Calculated properties

Q: What does r2SCAN + T-matrix and Boltzmann transport give for Fe on Si's site in 4H-SiC (space group P63mc) (4H polytype, hexagonal (h) Si site, neutral, 1e20 defects/cm³, averaged over directions) (remark: this method missed its lab check)?
A: The kL (T = 300 K, boundary scattering length 20 nm) is 25.8 W/(m K), the kL (T = 300 K, boundary scattering length 100 nm) is 57.5 W/(m K) and the kL (T = 300 K, boundary scattering length 1000 nm) is 118 W/(m K).